Simulation summary

* NaNbI5Cl in P1: evGW0@r²SCAN computed minimum direct energy gap 1.790 eV
* Ge₃Pt₅Ti in Amm2, no. 38: PET-OMat-S (machine-learned potential) bulk modulus B0 151 GPa
* Ba₂O₆SnZr in P4/mmm, no. 123: GGA-PBEsol lattice parameter a 4.166 Å, c 8.260 Å, density ρ 6.726 g/cm^3, average nearest-neighbor distance 2.238 Å
* B₅N₂P₂Sb in R3m, no. 160: mBEEF computed Eg 0.00 eV